compound	space group	system	functional	remark	result
Zr₂ZnIn	I4/mmm	(100) facet, t_film = 6.5 Å	DFT-r2SCAN	-	density of states within about 0.2 eV of the Fermi level 1.020 states/eV per atom
SrPdSi₃	I4mm	(100) facet, t_film = 10.7 Å	DFT-HSE06	doubtful	density of states within about 0.2 eV of the Fermi level 0.297 states/eV per atom
Ca₂Ni₂Zn	Immm	-	DFT-HSE06	-	density of states within about 0.2 eV of the Fermi level 0.361 states/eV per atom
PdV₂S₂Se₄	C2/m	two-dimensional crystal, 2-layer	optPBE-vdW	-	density of states within about 0.2 eV of the Fermi level 0.281 states/eV per atom
BaSr₃Zn₂	P4mm	(110) facet, t_film = 11.1 Å	HISS	doubtful	density of states within about 0.2 eV of the Fermi level 0.945 states/eV per atom
AuAg	Pmma	-	r2SCAN+rVV10+SOC	-	density of states within about 0.2 eV of the Fermi level 0.258 states/eV per atom; mean Fermi velocity 12.12 10⁵ m/s
Rh₂Si	Pnma	(100) facet, t_film = 10.7 Å	HSEsol	-	density of states within about 0.2 eV of the Fermi level 0.510 states/eV per atom
Ta₂Ru	I4/mmm	-	DFT-r2SCAN	-	density of states within about 0.2 eV of the Fermi level 0.869 states/eV per atom; mean Fermi velocity 3.849 10⁵ m/s
La₂Sb	P4/nmm	(101) facet, t_film = 8.2 Å	HSE03	-	density of states within about 0.2 eV of the Fermi level 0.998 states/eV per atom
LaRhP	P63/mmc	(11-20) surface, 8.2 Å film	DFT-HSE06	-	density of states within about 0.2 eV of the Fermi level 0.394 states/eV per atom
FeCoPd₂	I4/mmm	(100) facet, t_film = 7.5 Å	DFT-PBEsol	-	density of states within about 0.2 eV of the Fermi level 0.953 states/eV per atom; spin polarisation near the Fermi level -63.98 %
V₅Mo₂	C2/m	(100) facet, t_film = 4.5 Å	DFT (LDA)	-	density of states within about 0.2 eV of the Fermi level 1.357 states/eV per atom
Sc₅Co₄Pd	P4/mmm	(110) facet, t_film = 8.7 Å	vdW-DF2	-	density of states within about 0.2 eV of the Fermi level 0.915 states/eV per atom
ScTiIr	-	(001) surface slab, about 8 Å thick, orientation given in the ordered crystal's axes, with zirconium in place of the outermost scandium	DFT-PBEsol	-	density of states within about 0.2 eV of the Fermi level 1.082 states/eV per atom
YZr₂Ga	Cmcm	-	DFT-PBEsol	-	density of states within about 0.2 eV of the Fermi level 1.032 states/eV per atom
Y₂FeC₂	C2/m	(001) facet, t_film = 16.9 Å	DFT-r2SCAN	-	density of states within about 0.2 eV of the Fermi level 0.452 states/eV per atom; spin polarisation near the Fermi level -7.43 %; largest spin moment on one atom 1.906 μB